DFT results

compound & space group & system & experimental value & method & result \\
\hline
C3 Ga2 Hf5 & R-3m & - & - & r²SCAN & enthalpy of formation -0.91 eV per atom \\
α-aluminium fluoride & R-3c & spin-paired calculation & AlF3 (R-3c): density 3.07 g/cm³ (288 to 298 K), cohesive energy 2067.5 kJ/mol (298.15 K, enthalpy of atomisation at 298 K) & r²SCAN & ρ 3.24 g/cm³; atomisation energy per atom 5.43 eV per atom \\